Calculated properties

amorphous oxide with a metal composition of In:Ga:Zn = 3:2:1, Ga atom (bonded to 4 O; 3.16 Å from the defect) at interstitial H (charge +1; as a hydroxyl; nearest metals Zn at 2.4 Å, In at 2.6 Å, Zn at 2.8 Å, Ga at 3.2 Å and Ga at 3.4 Å) by LAK on r2SCAN geometries (remark: such values missed their lab check; a learned potential made the glass) => quadrupole coupling C_Q of ⁷¹Ga 14.9 MHz
non-crystalline Ga-Zn oxide of metal composition Ga:Zn = 5:1, Ga atom (bonded to 4 O; 3.48 Å from the defect) at an O vacancy holding one H (charge -1; as H on metal; the missing O was bonded to 3 Ga; nearest metals Ga at 1.6 Å, Ga at 1.7 Å, Ga at 2.2 Å, Ga at 3.2 Å and Ga at 3.3 Å) by r2SCAN (remark: such values missed their lab check; a learned potential made the glass; metals trap two of the electrons) => quadrupole coupling C_Q of ⁷¹Ga 18.5 MHz, field-gradient asymmetry η 0.44
amorphous oxide with a metal composition of In:Ga:Zn = 1:4:1, Ga atom (bonded to 4 O at 1.82 to 1.90 Å), defect-free, melt-quenched sample 5 by LAK on r2SCAN geometries (remark: such values missed their lab check; a learned potential made the glass) => quadrupole coupling C_Q of ⁷¹Ga -14.8 MHz
amorphous oxide with a metal composition of In:Ga:Zn = 2:3:1, Ga atom (bonded to 4 O; 3.06 Å from the defect) at an O vacancy holding two H (charge 0; as two H on metals; the missing O was bonded to 1 In, 2 Ga and 1 Zn; nearest metals Ga at 2.0 Å, Ga at 2.2 Å, In at 2.3 Å, Zn at 2.8 Å and Ga at 3.4 Å) by LAK on r2SCAN geometries (remark: such values missed their lab check; a learned potential made the glass) => quadrupole coupling C_Q of ⁷¹Ga -14.1 MHz
non-crystalline Ga-Zn oxide of metal composition Ga:Zn = 2:1, Ga atom (bonded to 4 O at 1.83 to 1.86 Å), defect-free, melt-quenched sample 4 by r2SCAN with semicore states (remark: such values missed their lab check; a learned potential made the glass) => quadrupole coupling C_Q of ⁷¹Ga -13.9 MHz
non-crystalline In-Ga oxide of metal composition In:Ga = 1:2, Ga atom (bonded to 4 O; 3.15 Å from the defect) at interstitial H (charge -1; as H on metal; nearest metals Ga at 1.8 Å, In at 2.0 Å, In at 2.7 Å, Ga at 3.2 Å and In at 3.4 Å) by LAK on r2SCAN geometries (remark: such values missed their lab check; a learned potential made the glass; usually not the lowest form at this charge) => quadrupole coupling C_Q of ⁷¹Ga 24.9 MHz
amorphous In-Ga-Zn oxide (In:Ga:Zn = 3:1:1), Ga atom (bonded to 5 O; 3.26 Å from the defect) at interstitial H (charge -1; as a hydroxyl; nearest metals Ga at 2.5 Å, In at 2.6 Å, In at 2.6 Å, Ga at 2.6 Å and In at 3.1 Å) by LAK on r2SCAN geometries (remark: such values missed their lab check; a learned potential made the glass; metals trap two of the electrons, and in HSE06 such forms are almost never as stable as charge +1) => quadrupole coupling C_Q of ⁷¹Ga -23.8 MHz
amorphous InGaZnO4 quenched at 3 K/ps, Ga atom (bonded to 5 O; 2.58 Å from the defect) at an O vacancy (charge 0; the missing O was bonded to 1 In, 1 Ga and 1 Zn; nearest metals Zn at 1.5 Å, In at 1.6 Å, Ga at 2.6 Å, Ga at 3.3 Å and In at 3.7 Å) by HSE06 on r2SCAN geometries (remark: such values missed their lab check; a learned potential made the glass) => quadrupole coupling C_Q of ⁷¹Ga 25.1 MHz
amorphous In-Ga-Zn oxide (In:Ga:Zn = 1:3:2), Ga atom (bonded to 5 O at 1.85 to 2.33 Å), defect-free, quenched sample 8 by LAK on r2SCAN geometries (remark: such values missed their lab check; a learned potential made the glass) => quadrupole coupling C_Q of ⁷¹Ga 10.5 MHz
non-crystalline In-Ga oxide of metal composition In:Ga = 3:1, Ga atom (bonded to 5 O; 2.60 Å from the defect) at interstitial H (charge -1; as H on metal; nearest metals In at 1.8 Å, In at 2.3 Å, Ga at 2.4 Å, Ga at 2.6 Å and Ga at 2.9 Å) by HSE06 on r2SCAN geometries (remark: such values missed their lab check; a learned potential made the glass; it may ionize in a larger cell; usually not the lowest form at this charge; the sign means little, as η is near 1) => quadrupole coupling C_Q of ⁷¹Ga -21.9 MHz
amorphous Ga2O3, Ga atom (bonded to 4 O at 1.81 to 1.94 Å), defect-free, quenched sample 7 by LAK on r2SCAN geometries (remark: such values missed their lab check; a learned potential made the glass) => quadrupole coupling C_Q of ⁷¹Ga 14.7 MHz
non-crystalline In-Ga oxide of metal composition In:Ga = 2:1, Ga atom (bonded to 4 O; 2.83 Å from the defect) at interstitial H (charge -1; as H on metal; nearest metals In at 1.8 Å, Ga at 2.5 Å, Ga at 2.8 Å, Ga at 2.9 Å and Ga at 3.0 Å) by r2SCAN (remark: such values missed their lab check; a learned potential made the glass; usually not the lowest form at this charge; includes a lasting rearrangement of the glass) => quadrupole coupling C_Q of ⁷¹Ga 20.4 MHz, field-gradient asymmetry η 0.51
non-crystalline In-Ga oxide of metal composition In:Ga = 1:5, Ga atom (neighbours O at 1.91, 1.96, 1.98 and 2.05 Å; H at 1.58 Å; nearest metal Ga at 2.91 Å; 1.58 Å from the defect) at an O vacancy with one H 2.2 Å away (charge -1; as H on metal; the missing O was bonded to 3 Ga; the metals nearest to the vacant site are Ga at 1.5 Å, Ga at 1.6 Å, Ga at 2.2 Å, In at 3.2 Å and Ga at 3.4 Å) by LAK on r2SCAN geometries (remark: such values missed their lab check; a learned potential made the glass; metals trap two of the electrons, and in HSE06 such forms are almost never as stable as charge +1) => quadrupole coupling C_Q of ⁷¹Ga -26.3 MHz, field-gradient asymmetry η 0.54
non-crystalline Ga-Zn oxide of metal composition Ga:Zn = 1:1, Ga atom (bonded to 4 O; 2.74 Å from the defect) at interstitial H (charge +1; as a hydroxyl; nearest metals Ga at 2.4 Å, Zn at 2.6 Å, Ga at 2.7 Å, Zn at 2.9 Å and Ga at 3.1 Å) by HSE06 on r2SCAN geometries (remark: such values missed their lab check; a learned potential made the glass) => quadrupole coupling C_Q of ⁷¹Ga 16.2 MHz
amorphous In-Ga-Zn oxide (In:Ga:Zn = 1:2:1), Ga atom (bonded to 4 O at 1.83 to 1.86 Å), defect-free, quenched sample 8 by LAK on r2SCAN geometries (remark: such values missed their lab check; a learned potential made the glass) => quadrupole coupling C_Q of ⁷¹Ga 9.7 MHz
amorphous In-Ga-Zn oxide (In:Ga:Zn = 5:1:6), Ga atom (bonded to 4 O at 1.82 to 1.97 Å), defect-free, quenched sample 6 by r2SCAN with semicore states (remark: such values missed their lab check; a learned potential made the glass) => quadrupole coupling C_Q of ⁷¹Ga 27.1 MHz
amorphous oxide with a metal composition of In:Ga:Zn = 2:1:1, Ga atom (bonded to 4 O; 3.57 Å from the defect) at an O vacancy (charge +2; the missing O was bonded to 3 In and 1 Zn; nearest metals In at 2.2 Å, In at 2.4 Å, In at 2.4 Å, Zn at 2.9 Å and Ga at 3.5 Å) by HSE06 on r2SCAN geometries (remark: such values missed their lab check; a learned potential made the glass; includes a lasting rearrangement of the glass) => quadrupole coupling C_Q of ⁷¹Ga 19.7 MHz
amorphous oxide with a metal composition of In:Ga:Zn = 3:1:2, Ga atom (bonded to 4 O; 3.88 Å from the defect) at an O vacancy with one H 3.6 Å away (charge -1; as H on metal; the missing O was bonded to 3 In and 1 Ga; the metals nearest to the vacant site are Zn at 1.5 Å, Ga at 1.6 Å, In at 2.5 Å, Zn at 2.8 Å and Zn at 3.5 Å) by LAK on r2SCAN geometries (remark: such values missed their lab check; a learned potential made the glass; it may ionize in a larger cell; metals trap two of the electrons, and in HSE06 such forms are almost never as stable as charge +1) => quadrupole coupling C_Q of ⁷¹Ga 12.1 MHz
non-crystalline Ga-Zn oxide of metal composition Ga:Zn = 1:2, Ga atom (bonded to 4 O; to 5 O without the defect; 3.56 Å from the defect) at an O vacancy (charge +2; the missing O was bonded to 1 Ga and 2 Zn; nearest metals Zn at 1.8 Å, Ga at 1.9 Å, Zn at 2.2 Å, Ga at 3.1 Å and Zn at 3.4 Å) by HSE06 on r2SCAN geometries (remark: such values missed their lab check; a learned potential made the glass; includes a lasting rearrangement of the glass) => quadrupole coupling C_Q of ⁷¹Ga -13.5 MHz
amorphous oxide with a metal composition of In:Ga:Zn = 1:3:6, Ga atom (bonded to 4 O; 3.87 Å from the defect) at an O vacancy holding one H (charge -1; as H on metal; the missing O was bonded to 1 Ga and 2 Zn; nearest metals Ga at 1.8 Å, Zn at 1.9 Å, Zn at 2.5 Å, Ga at 2.9 Å and Zn at 3.4 Å) by r2SCAN (remark: such values missed their lab check; a learned potential made the glass; it may ionize in a larger cell; metals trap two of the electrons, and in HSE06 such forms are almost never as stable as charge +1; the sign means little, as η is near 1) => quadrupole coupling C_Q of ⁷¹Ga -14.9 MHz, field-gradient asymmetry η 0.97
amorphous oxide with a metal composition of In:Ga:Zn = 1:1:4, Ga atom (bonded to 4 O; 3.62 Å from the defect) at an O vacancy (charge 0; the missing O was bonded to 1 In and 3 Zn; nearest metals Zn at 1.5 Å, Zn at 1.6 Å, Zn at 1.6 Å, In at 2.4 Å and Zn at 3.6 Å) by HSE06 on r2SCAN geometries (remark: such values missed their lab check; a learned potential made the glass; the sign means little, as η is near 1) => quadrupole coupling C_Q of ⁷¹Ga 10.7 MHz